Computed values

LiGeTaO₅ (space group C2/c); r²SCAN; absolute value of the nuclear quadrupole coupling constant of germanium 13.1 MHz; highest NQR transition frequency for Ge 2.12 MHz; main component V_zz of the EFG tensor at Ta -14.0 ×10²¹ V/m²; EFG asymmetry (Ta) 0.37; absolute value of the nuclear quadrupole coupling constant of tantalum 1072 MHz; highest NQR transition frequency for Ta 226 MHz
NbCrGaC (space group P6̄m2); r²SCAN; volume per atom 13 A^3/atom